Calculated properties

When the As_O defect in baddeleyite-type HfO2 (O site, CN = 4 (Hf), d_avg = 2.20 Å, M = 0 μB (q = +3), 1 μB (q = +2), metastable at q = +2) is calculated with r2SCAN (remark: it has rearranged away from the named sites; one charge is never the lowest (negative U); from an extrapolated curve; such values missed their lab check), the Franck–Condon relaxation energy in charge state +2 after a vertical transition from charge state +3 is 1.50 eV and the Huang–Rhys factor in charge state +2, starting from the geometry of charge state +3 is 54.